First-principles data

crystal  symmetry  case  method  distance from the O atom to its nearest neighbour, Al (charge +1) [Å]  displacement of the O atom from the lattice site (charge +1) [Å]  distance from the O atom to its nearest neighbour, Al (charge -1) [Å]  displacement of the O atom from the lattice site (charge -1) [Å]
ordered In<sub>0.75</sub>Al<sub>0.25</sub>As  #215  O substitutional on As, chemically ordered alloy  HSE06  1.87  0.15  1.75  0.83